DFT results

aluminum nitride AlN, vacancy-sulfur pair (v(N)–S(N)), net charge 0 e by r²SCAN (remark: such values missed their lab check) => nitrogen 1s initial-state core-level shift (CLS) in binding energy with respect to the pristine crystal, for the one atom with the lower value among 2 inequivalent types 2.7 Å from the center of the defect -0.19 eV, N 1s BE(defective) − BE(pristine), initial state only, single atom, higher-valued of 2 kinds of site at 2.7 Å from the defect centre 0.03 eV, N 1s initial-state CLS (binding-energy scale, perfect-crystal reference) of one atom at a distance of 2.8 Å from the defect centre -0.18 eV, N 1s initial-state CLS (binding-energy scale, perfect-crystal reference) of one atom at a distance of 3.3 Å from the defect centre 0.19 eV, N 1s initial-state CLS (binding-energy scale, perfect-crystal reference) of one atom at a distance of 3.6 Å from the defect centre -0.31 eV, N 1s initial-state CLS (binding-energy scale, perfect-crystal reference) of one atom at a distance of 4.0 Å from the defect centre 0.01 eV
beta-Si3N4, vacancy-titanium pair (v(N)–Ti(Si)), defect charge -1, at the N position coordinated by 3 silicon atoms at 1.73 Å by r²SCAN (remark: such values missed their lab check) => N 1s initial-state CLS (binding-energy scale, perfect-crystal reference) of one atom at a distance of 3.4 Å from the defect centre -0.54 eV
gallium nitride GaN, oxygen-magnesium pair (O(N)–Mg(Ga)), net charge 0 e by r²SCAN (remark: such values missed their lab check) => mean initial-state N 1s binding energy shift of 2 atoms at 2.5 Å from the defect centre, relative to the pristine crystal -0.74 eV, N 1s initial-state CLS (binding-energy scale, perfect-crystal reference) of one atom at a distance of 2.6 Å from the defect centre -0.77 eV, mean initial-state N 1s binding energy shift of 2 atoms at 3.3 Å from the defect centre, relative to the pristine crystal 0.15 eV, mean initial-state N 1s binding energy shift of 2 atoms at 3.7 Å from the defect centre, relative to the pristine crystal 0.18 eV, mean initial-state N 1s binding energy shift of 2 atoms at 4.0 Å from the defect centre, relative to the pristine crystal 0.16 eV